compound, symmetry, case, functional, lowest zone-center optical phonon frequency (negative if imaginary) [cm^-1]
MgSc2GeO6, "P-3m1, #164", +0.8% isotropic strain within the (0001) plane, SevenNet-l3i5 (machine-learned potential), 55.69
Pt2CdGa2, P-3m1, -, WC, 78.03